Formula, Case, Theory, Remark, Result
bare copper(111), "reaction AlMe2(OiPr) → C5H12AlO* + H* (by C-H scission; AlMe2(OiPr) = isopropoxodimethylaluminium) at a full inhibitor layer of acetic acid (bound by AcOH → C2H3O2* + ½ H2; 6.7 per nm²), 1.48 nm² periodic slab, gas held at 10 Pa", transition-state theory on r2SCAN+rVV10, "not checked against measurements; assumes that the H is carried off; the inhibitors move aside, over an unknown barrier; with estimated vibrations", "common logarithm of the net per-site reaction rate in s⁻¹ at 150 °C, competition from other reactions ignored -11.6; common logarithm of the net per-site reaction rate in s⁻¹ at 250 °C, competition from other reactions ignored -9.7; common logarithm of the net per-site reaction rate in s⁻¹ at 350 °C, competition from other reactions ignored -8.3"
bare tungsten(110), "reaction Mo(CO)6 → Mo(CO)5* + CO* at a full inhibitor layer of butyl(dimethylamino)dimethylsilane (bound by SiMe2(nBu)(NMe2) → SiC8H20N* + ½ H2; 2.0 per nm²), less one molecule per cell,, 1.48 nm² periodic slab, gas held at 10 Pa", transition-state theory on r2SCAN+rVV10, "not checked against measurements; from a constrained structure, not a true saddle; its electronic state is in doubt; with estimated vibrations", "common logarithm of the net per-site reaction rate in s⁻¹ at 150 °C, competition from other reactions ignored 4.2; common logarithm of the net per-site reaction rate in s⁻¹ at 250 °C, competition from other reactions ignored 4.2; common logarithm of the net per-site reaction rate in s⁻¹ at 350 °C, competition from other reactions ignored 4.1"
a-Al₂O₃ (7.2 OH/nm²), "reaction [C2H3O2]* + MoOCl4 → Cl* + [C2H3O2]MoOCl3* at a full inhibitor layer of acetic acid (bound by AcOH + OH* → C2H3O2* + H2O; 5.4 per nm²), less one molecule per cell,, 1.11 nm² periodic slab, gas held at 10 Pa", transition-state theory on rev-vdW-DF2//r2SCAN+rVV10, "not checked against measurements; one patch of a glass that a learned potential made; the product can fall back, so it assumes a further step that takes 1 s; the reference layer relaxed to a lower form; the slab has a lower form; with estimated vibrations", "common logarithm of the net per-site reaction rate in s⁻¹ at 250 °C, competition from other reactions ignored -14.2; common logarithm of the net per-site reaction rate in s⁻¹ at 400 °C, competition from other reactions ignored -13.9; common logarithm of the net per-site reaction rate in s⁻¹ at 550 °C, competition from other reactions ignored -13.7"
a-Si₃N₄ with 4.3 NH₂/nm² and 4.3 NH/nm², "reaction Ru(tmm)(CO)3 → Ru(tmm)(CO)2* + CO (Ru(tmm)(CO)3 = tricarbonyl(trimethylenemethane)ruthenium) at a full inhibitor layer of benzotriazole (bound by benzotriazole + NH2* → C6H4N3* + NH3; 3.4 per nm²), 1.16 nm² periodic slab, gas held at 10 Pa", transition-state theory on r2SCAN+rVV10, "not checked against measurements; from a constrained structure, not a true saddle; its edge-sharing tetrahedra may be unusually reactive; one patch of a glass that a learned potential made; the final products' energy is unknown; the slab has a lower form; with estimated vibrations", "common logarithm of the net per-site reaction rate in s⁻¹ at 150 °C, competition from other reactions ignored -36.7; common logarithm of the net per-site reaction rate in s⁻¹ at 250 °C, competition from other reactions ignored -29.7; common logarithm of the net per-site reaction rate in s⁻¹ at 350 °C, competition from other reactions ignored -24.9"